Calculated properties

[r²SCAN] 2H-MoS2, H interstitial next to a Mo vacancy, 2H polytype, at the measured lattice, charge -3, Cs symmetry, local vibrational mode: the 2nd highest of 3, a bend or wag of H across its bond to S (remark: the structure may be metastable in r2SCAN): harmonic wavenumber = 687 cm-1, harmonic wavenumber with deuterium substituted for the hydrogen atom of the defect = 498 cm-1, harmonic frequency with ³⁴S substituted for ³²S at a site 1.35 Å from the defect's H = 686 cm-1
[r²SCAN] 4H-SiC, C antisite on the Si site next to B substituting for Si, 4H polytype, charge 0, C1 symmetry, local vibrational mode: the highest of 5 found about its light atoms, mostly of atoms other than the defect's C and B, in a phonon gap (remark: its lab check passed, but had no case like this; further local modes may be missing): harmonic wavenumber = 711 cm-1, ω_harm (¹²C → ¹³C at the defect's C) = 710 cm-1, harmonic frequency with one ¹²C atom 1.68 Å from the defect's C replaced by ¹³C = 703 cm-1
[GGA-PBEsol] (0001) surface of β-Si3N4 bearing 6.0 NH2 and 6.0 NH per square nanometer, band of the Si-N stretch of NH2 bonded to Hf and Si (one mode per cell) at the reacting site after the step N-H* + Hf(NEtMe)4 → N-Hf(NEtMe)3* + HNEtMe, in-plane cell area of 1.5 nm² (remark: such values missed their lab check in r2SCAN+rVV10; the product may have lower forms): harmonic wavenumber = 778 cm-1
[GGA-PBEsol] alpha-cristobalite SiO2 (101) surface carrying 4.9 × 10¹⁴ single silanols/cm², band of the skeletal bend at C bonded to O and Ru (mixed with the skeletal bend at Ru bonded to two C and three O; the higher in wavenumber of 2 such; 2 modes per cell) at the reacting site after the step O-Ru(C5H5)(CO)2* + H2O → O-Ru(OH)(CO)2* + CpH (earlier: RuCpEt(CO)2 binds at O-H and loses Et as C2H6), in-plane cell area of 1.6 nm² (remark: such values missed their lab check in r2SCAN+rVV10; the product may have lower forms): intensity-weighted mean harmonic frequency = 547 cm-1
[rev-vdW-DF2] a-Al2O3 (7.2 OH/nm²), band of the O-H stretch of hydrogen-bonded OH bonded to three Al (one mode per cell) at the reacting site before the step O-H* + HfCl4 → O-HfCl3* + HCl, in-plane cell area of 1.1 nm² (remark: such values missed their lab check in r2SCAN+rVV10; one small patch, and a learned potential made the glass; other bonds also changed, which the equation doesn't show): harmonic wavenumber = 2046 cm-1
[RPBE at r2SCAN's lattice] cubic GaAs, Sn substituting for Ga next to Si substituting for As, charge 0, C3v symmetry, local vibrational mode: the 2nd highest of 2, mainly a stretch of Sn-Si: vibrational wavenumber in the harmonic approximation using a cell with 64 sites and a single k point = 368 cm-1
[GGA-PBEsol] diamond-cubic Ge (Fd-3m), N on Ge's site next to interstitial O, at the measured lattice, charge +1, Cs symmetry, local vibrational mode: the 2nd highest of 5: vibrational wavenumber in the harmonic approximation using a cell with 64 sites and a single k point = 503 cm-1
[rev-vdW-DF2] AlN(10-10) slab with a single H adsorbed on every top-layer N and a single OH on every top-layer Al, band of the N-H stretch of weakly hydrogen-bonded NH bonded to three Al (the lower in wavenumber of 2 such; one mode per cell) at the reacting site after the step O-H* + MoO2Cl2 → O-MoO2Cl* + HCl, in-plane cell area of 0.9 nm² (remark: the product may have lower forms): harmonic wavenumber = 3232 cm-1